DFT results

LaNi4(AsO3)(AsO5)(AsO4) (P1, no. 1) by r²SCAN+U+rVV10 → volume 11.4 Å³ per atom
titanium silicide Ti2Si (I4/mcm, no. 140) by r2SCAN → net magnetic moment 0.00 μB per atom
ErPdGa (Pnma), (101) surface by RPBE (remark: on (101), next to Er) → barrier to splitting adsorbed O2 in RPBE 0.002 eV
double perovskite Sr2NiUO6 by r²SCAN+U → energy of a vacancy of O in a face 2.86 eV
gallium titanium oxide Ga2Ti2O7 (P21/c, no. 14), (001) slab by r2SCAN → surface energy 0.80 J/m²
ordered Ga0.75Al0.25P (110) (I-42m, no. 121) by r2SCAN → surface energy 0.95 J/m²
iron iridium silicide Fe5IrSi2 (P-4m2, no. 115) by r2SCAN → elongation of the equilibrium shape 1.026, flatness of the equilibrium shape 1, mean surface energy of the equilibrium shape 2.16 J/m², formation energy of a 5 nm particle -0.100 eV per atom, sphericity of the equilibrium shape 0.95
Th-Pd-Ga compound ThPdGa5 (P4/mmm, no. 123) by r2SCAN → bulk modulus 95 GPa
NaCoPO4 (Pnma) by r²SCAN+rVV10 → bulk modulus 110 GPa
Bi6O8S (C2/m, no. 12) by r2SCAN → net magnetic moment 0.00 μB per atom
Ti3NbIn2 (Cmmm), (010) surface by r2SCAN (remark: on the Ti2NbIn side of (010), next to Nb and Ti) → energy of NH3's fragments side by side in r2SCAN -2.54 eV
Mg-Ag-Ga compound Mg2Ag5Ga3 (P4/mmm, no. 123), (105) slab by r2SCAN → work function 4.30 eV
Mg-Ir-Ag compound Mg36Ir17Ag (P4/mmm, no. 123) by r2SCAN → calculated band gap 0.00 eV
Ti2Ni2In (P42/mnm) by r2SCAN → bulk modulus 151 GPa
zirconium tin selenide ZrSnSe3 (Pnma, no. 62) by HSE06+D3 → volume 25.2 Å³ per atom
Ag2AlBS4 (I-4, no. 82), F_i by r²SCAN, against HSE06's band edges → defect's donor level, below the conduction-band bottom 2.56 eV, defect's acceptor level, above the valence-band top 0.67 eV, defect's deepest level, from the nearer band edge 0.67 eV